Computed values

We ran DFT-PBE on PbSi₃C₄ (P3m1) and found that its calculated E_g^dir is 1.216 eV.